r²SCAN predicts that YBiO3 (space group No. 129) has a bulk modulus of 52 GPa. r²SCAN predicts that Ba2(O2)3 (space group C2/m) has a bulk modulus of 60 GPa. r2SCAN+U+rVV10 gives Y2Ni2O7 (space group No. 227) a bulk modulus of 212 GPa. r²SCAN predicts that Al (space group No. 71) has a bulk modulus of 77 GPa. Measurements on Al (fcc, Fm-3m) find a bulk modulus of 77 GPa. r2SCAN+D4 predicts that Ti2(OH)2C (space group No. 166) has a bulk modulus of 103 GPa. r²SCAN gives KAl7Si2F30 (space group No. 148) a bulk modulus of 36 GPa. r²SCAN gives Ag5Ga6O12 (space group No. 164) a bulk modulus of 142 GPa. r2SCAN+rVV10 gives CuIn3P2Te2 (space group No. 115) a bulk modulus of 61 GPa. r²SCAN gives Sc14Hf3Zn31 (space group No. 156) a bulk modulus of 89 GPa. r²SCAN gives Ni8Cu3Ga4Sn2Ge2 (space group No. 6) a bulk modulus of 145 GPa. r²SCAN gives Sc4GaS5 (space group No. 166) a bulk modulus of 73 GPa. r²SCAN predicts that MoSiSb (space group P4/nmm) has a bulk modulus of 138 GPa. r2SCAN+U gives PbNiV2O8 (space group No. 12) a bulk modulus of 83 GPa. r²SCAN gives Sr2CuAsTe (space group No. 194) a bulk modulus of 49 GPa. r²SCAN predicts that CsTb7Ni4Cu12Si14Sb2 (space group P4/mmm) has a bulk modulus of 91 GPa. r²SCAN predicts that Ni5Pt3 (space group No. 156) has a bulk modulus of 218 GPa. r²SCAN gives ZrTa2C3 (space group P-3m1) a bulk modulus of 302 GPa. r²SCAN gives Ta2Te2O11 (space group No. 15) a bulk modulus of 122 GPa. r²SCAN gives Ti3Sb (space group Pm-3n) a bulk modulus of 120 GPa. r2SCAN+rVV10 gives TlZnOF3 (space group No. 31) a bulk modulus of 82 GPa. r²SCAN gives KSc(CO3)2 (space group R-3c) a bulk modulus of 52 GPa. r²SCAN gives PdTe3 (space group No. 164) a bulk modulus of 43 GPa. r2SCAN+U gives double perovskite Ba2CoWO6 a bulk modulus of 141 GPa. r²SCAN predicts that BaIr4Sb12 (space group No. 204) has a bulk modulus of 97 GPa.